Simulation summary

OFR2 predicts that MgAuTa₂ (space group P4/mmm, tetragonal) has a formation energy per atom of 0.17 eV per atom.
DFT-r2SCAN predicts that CGe₂Si₅ (space group I4̄2m, tetragonal) has a formation energy per atom of 0.11 eV per atom.
DFT-r2SCAN predicts that CoBa₂O₃ (space group Immm, orthorhombic) has a mean atomic volume of 16.8 Å³ per atom.
DFT-HSE06 gives Al₃Zn (space group Cmmm, orthorhombic) (remark: without LO-TO splitting) an ω_max(Γ) of 336 cm^-1.
DFT-HSE06 predicts that CuAsS (space group P3̄m1, trigonal) has a frequency of the lowest Γ-point optical mode (negative values denote imaginary frequencies) of 54.20 cm^-1.
DFT-HSE06 gives MgNbIrZn (space group F-43m) a B0 of 171 GPa.
SevenNet-0 (machine-learned potential) predicts that Nb₂BaNaO₆ (space group P4/mmm, tetragonal) has an elastic stiffness coefficient c44 of 67.11 GPa, a Poisson's ratio (Voigt–Reuss–Hill average) of 0.287, a longitudinal acoustic velocity (polycrystalline average) of 7.215 km s⁻¹, an isotropic aggregate VS of 3.941 km s⁻¹ and a Debye temperature from elastic wave velocities of 547.8 K.
DFT-HSE06 predicts that VZrHfN₂ (space group R3m, rhombohedral) (cell parameters taken from HfZrNbN₂) has a theoretical band gap of 0.00 eV.
DFT-PBEsol gives MgAu2ZnAl (space group P3m1) (remark: without LO-TO splitting) an ω_max(Γ) of 311 cm^-1.
PET-OMAD-S (machine-learned potential) predicts that Zn5CdTe6 (space group P31m) has a formation energy per atom of -0.39 eV per atom.
DD-RSH-CAM gives In4P3As (space group P3m1) (+2.4% uniaxial strain along [0001]) a theoretical band gap of 0.84 eV.
DFT-PBEsol gives V₄CoTiHf₂Ge₄ (space group Amm2, orthorhombic) a mean atomic volume of 15.2 Å³ per atom.
vdW-DF2 predicts that Pt₂TiMgSr (space group I4̄m2, tetragonal) has an elastic stiffness coefficient c33 of 94.58 GPa, an elastic stiffness coefficient c44 of 24.11 GPa, a Poisson's ratio (Voigt–Reuss–Hill average) of 0.342, a longitudinal acoustic velocity (polycrystalline average) of 3.577 km s⁻¹, an isotropic aggregate VS of 1.755 km s⁻¹ and a Debye temperature from elastic wave velocities of 206.4 K.
DFT (LDA) gives InAg₅ (space group R32, rhombohedral) (remark: doubtful: it includes the strain energy of another functional's geometry) a formation energy per atom of -0.03 eV per atom.
DFT-PBEsol predicts that HgZnCu₄Cd₂Ba₂ (space group C222, orthorhombic) has a formation energy per atom of -0.08 eV per atom.
MEAM (force field) predicts that NiV₄ (space group C2/m, monoclinic) (-1.5% (001) biaxial strain) has a mean atomic volume of 12.8 Å³ per atom.
MACE-MPA-0 (machine-learned potential) predicts that In₃LiP₂Se₂ (space group P4̄m2, tetragonal) has a modulus of rigidity (Hill average) of 19.55 GPa, an E_VRH of 50.67 GPa, an elastic stiffness coefficient c11 of 79.77 GPa, an elastic stiffness coefficient c12 of 16.76 GPa, an elastic stiffness coefficient c13 of 31.45 GPa and an elastic stiffness coefficient c33 of 54.48 GPa.
DFT-PBEsol gives Pd₃Mg₂Sb (space group P3̄m1, trigonal) (+1.2% (0001) biaxial strain) (remark: without LO-TO splitting) an ω_max(Γ) of 266 cm^-1.
vdW-DF-cx gives YNi2Ga2C (space group P4/mmm) a mean atomic volume of 13.7 Å³ per atom.
OFR2 predicts that AgAlSe2 (space group P3m1) (-0.5% biaxial strain in the (0001) plane) has a strain energy per atom of 0.483 meV atom⁻¹ and an average in-plane stress (σxx + σyy)/2 (tensile > 0) of -0.648 GPa.
DFT-HSE06 gives TaRh2 (space group Cmmm) (-0.8% biaxial strain in the (001) plane) a mean atomic volume of 14.6 Å³ per atom.
DFT-PBEsol predicts that PdCs₂H₆ (space group Fm3̄m, cubic) has a frequency of the lowest Γ-point optical mode (negative values denote imaginary frequencies) of 56.94 cm^-1, an average ε∞ of 2.901, a direction-averaged n(0) of 1.703 and a birefringence (ne − no) of 0.000.
MACE-MPA-0 (machine-learned potential) gives GeSi₇ (space group P4̄3m, cubic) (+1.2% axial strain in the [111] direction) a mean atomic volume of 20.9 Å³ per atom.
DFT-PBEsol predicts that Pb₂Hg₃Cs₂S₈ (space group P1̄, triclinic) has a mean atomic volume of 29.3 Å³ per atom.